crystal, case, theory, remark, result
free-standing slab model of the (101) surface of polar orthorhombic Pmn2_1 HfO2 containing 6 cation layers, "Miller indices referred to the 3.4 × 5.1 × 3.8 Å cell, 2 H2O per face per 26 Å² surface cell, face labels follow the polarization of the film as cut", one-shot HSE06 on r2SCAN+rVV10 orbitals and geometries, "not checked against measurements; the film left that phase as it relaxed, and what it became depends on the search; sensitive to the arrangement of H; the k-mesh can miss a band edge", ionisation energy EI on the P+ side 7.96 eV; ionisation energy at the polarisation's negative face 7.86 eV; electron affinity of the positive polar surface 1.69 eV; electron affinity of the negative polar surface 1.60 eV; calculated band-gap energy (counting any surface states) 6.26 eV
"free-standing Hf0.5Zr0.5O2 slab (parent phase: antipolar orthorhombic Pbca, orientation: (100), cation layers: 6)", "hkl relative to a 10.0 Å × 5.2 Å × 5.1 Å cell, alternating Hf and Zr cation planes, each surface covered with 3 H2O per 27 Å² cell", r2SCAN+rVV10, the same calculation in HSE06 missed its lab check; some molecules are loosely bound and turn easily; sensitive to the arrangement of H; the k-mesh can miss a band edge, ionisation energy from the bulk band edge (mean of both faces) 6.51 eV
a free-standing (100) film of 6 cation layers cut from polar orthorhombic (Pca21) ZrO2, "polar axis c, 1×2 cell, bare, doped with 1 Zn for Zr and 1 O vacancy per 51 Å² cell, dopants in the middle layers", one-shot HSE06 on r2SCAN+rVV10 orbitals and geometries, not checked against measurements; the doped film is only metastable; the k-mesh can miss a band edge, E_vac − E_VBM at the surface with the higher E_vac 8.35 eV; ionisation energy on the lower-vacuum-level side 8.17 eV; electron affinity Eea of the termination with the higher vacuum energy 3.29 eV; χ (surface with lower E_vac) 3.11 eV; calculated band-gap energy (counting any surface states) 5.06 eV
isolated slab of 6 cation layers cleaved from bulk rutile TiO2 (P42/mnm) along the (101) plane, "2×1, N-substituted faces, 1 × (2 N in place of 3 O) on each side per 50 Å² cell", one-shot HSE06 on r2SCAN+rVV10 orbitals and geometries, this method missed its lab check; the k-mesh can miss a band edge, ionisation energy from the bulk band edge (mean of both faces) 8.09 eV
isolated slab with 5 metal-atom layers built from bulk ferroelectric Pca21 ZrO2 in the (101) orientation, "bulk P ∥ c, clean slab", r2SCAN+rVV10, the same calculation in HSE06 missed its lab check; it may have no barrier to the lower form; only metastable; the k-mesh can miss a band edge, ionization energy from the bulk VBM at the positive polar surface 5.79 eV; IE from the bulk valence band edge (P⁻ face) 7.18 eV
(100)-cut slab of B1-AlN (Fm-3m) with 8 cationic layers and vacuum on both sides, "(2×2) surface cell of 32 Å², 3 H2O adsorbed per side", r2SCAN+rVV10, not checked against measurements; it may have no barrier to the lower form; sensitive to the arrangement of H; only metastable; the k-mesh can miss a band edge, mean IE of the two faces 5.21 eV; electron affinity E_vac − EC (avg. of both sides) 1.60 eV; calculated band-gap energy (counting any surface states) 3.61 eV
isolated slab with 6 metal-atom layers built from bulk ferroelectric Pca21 HfO2 in the (111) orientation, "polar axis c, each 1 by 2 cell of 90 Å² takes up 2 OH⁻ on the positive face and as many H⁺ on the negative, and has 1 O vacancy plus mid-film doping with 2 La for Hf", r2SCAN+rVV10, not checked against measurements; sensitive to the arrangement of H; the k-mesh can miss a band edge, ionisation energy EI on the P+ side 5.69 eV; ionisation energy at the polarisation's negative face 6.30 eV; electron affinity of the positive polar surface 1.91 eV; electron affinity of the negative polar surface 2.52 eV; calculated band-gap energy (counting any surface states) 3.78 eV